- SmB5P (space group P4mm): r2SCAN density of states within about 0.2 eV of the Fermi level 0.724 states/eV per atom, spin polarisation near the Fermi level 66.96 %, largest spin moment on one atom 5.409 μB
- NbTaN2 (space group P-6m2): MACE-MPA-0 (machine-learned potential) elastic constant C44 124.2 GPa